We ran PBEsol on rhombohedral MgCd5ZnTe7 in R3m, #160 (+1% [11-20] uniaxial strain) and found that its hole mass (harmonic mean over directions) is 0.196 m_e, its energy relative to the unstrained cell is 0.368 meV/atom and its uniaxial stress, positive in tension is 0.400 GPa.
We ran HSE06 on monoclinic Li2Al2SiS6 in Cc, #9 (in the Li2Ga2SiS6 lattice) and found that its calculated band gap is 4.0 eV.
We ran PBEsol on trigonal PtTl2F6 in P-3m1, #164 and found that its volume is 16 Å³/atom.
When triclinic Zn2CdHg2Se2Te3 in P1, #1 (P1 ordered phase, 59% dissimilar pairs) is calculated with r2SCAN (remark: doubtful: it includes the strain energy of another functional's geometry), the energy relative to the Cm order with 54% unlike pairs is 0.525 meV/atom.
We ran PBEsol on Zr2Pd2InP in I-42d (+0.75% biaxial strain in the (100) plane) and found that its median energy of the optical transitions is 2.406 eV, its energy relative to the unstrained cell is 1.218 meV/atom and its mean in-plane stress, positive in tension is 1.361 GPa.
When monoclinic C10H4Bi2S2 in P2_1/c, #14 is calculated with r2SCAN+D3(BJ)+SOC, the calculated band gap is 0.0 eV.
We ran r2SCAN on ZnSnSb2 in I-42d (+1.6% uniaxial strain along [110]) and found that its volume is 32 Å³/atom.
We ran SevenNet-0 (machine-learned potential) on hexagonal ZnMoN2 in P6_3/mmc, #194 and found that its volume is 10 Å³/atom.
When Cs5AuO2Te in P4/mmm (-0.75% uniaxial strain along [001]) is calculated with r2SCAN, the onset of strong absorption (10 per μm) is 2.715 eV, the reflectance at 589 nm is 12.89 %, the refractive index at 589 nm is 2.120, the extinction coefficient at 589 nm is 0.021, the refractive index at 193 nm is 1.462 and the extinction coefficient at 193 nm is 0.928.
We ran PET-OMAD-S (machine-learned potential) on trigonal Cs2SeO3 in P321, #150 and found that its volume is 24 Å³/atom.
We ran PET-MAD-S 1.6 (machine-learned potential) on rhombohedral Al7As3Sb4 in R3, #146 and found that its lowest optical phonon at the zone centre (negative if imaginary) is 76.74 cm⁻¹.
We ran mBEEF on tetragonal Ag3In in I4/mmm, #139 (-0.8% [001] uniaxial strain) and found that its calculated band gap is 0.0 eV.
When β-SnSe in Cmcm (+1% uniaxial strain along [001]) is calculated with mBJ, the electron effective mass is 0.21 m_e.
We ran PBEsol on monoclinic Ba2Bi2O7 in C2/m, #12 (-1.2% (010) biaxial strain) and found that its volume is 21 Å³/atom.
We ran PBEsol on monoclinic Pt2PdNi3 in P2/m, #10 (in the Co2PdNi3 lattice) and found that its density of states within about 0.2 eV of the Fermi level is 1.590 states/eV per atom, its spin polarisation near the Fermi level is -28.94 % and its largest spin moment on one atom is 0.496 μB.
When trigonal Fe3Co3Pd4 in P3m1, #156 is calculated with EAM (force field) (remark: without LO-TO splitting), the highest zone-center phonon is 300 cm-1.
When triclinic Au2HPSe4 in P1, #1 is calculated with PBEsol, the formation energy is 0.0 eV/atom.
We ran HSE06+D3 on dimorphite (As4S3) (-0.5% (001) biaxial strain) and found that its calculated smallest direct gap is 2.963 eV, its energy relative to the unstrained cell is -0.013 meV/atom and its mean in-plane stress, positive in tension is -0.004 GPa.
We ran r2SCAN on WNi in Pmma and found that its lowest optical phonon at the zone centre (negative if imaginary) is 50.82 cm⁻¹.
When trigonal In3Al3P4As2 in P3m1, #156 is calculated with SCAN, the calculated smallest direct gap is 1.348 eV.
We ran r2SCAN on orthorhombic NbSnO4 in Cmmm, #65 and found that its volume is 12 Å³/atom.
We ran PBEsol on rhombohedral Ca2Cu3Zn in R-3m, #166 and found that its volume is 17 Å³/atom.
We ran HSE06 on monoclinic ScY2AlGaN5 in Cm, #8 and found that its formation energy is -1.3 eV/atom.
We ran r2SCAN on trigonal CoNi2In3 in P-3m1, #164 and found that its bulk modulus is 126 GPa.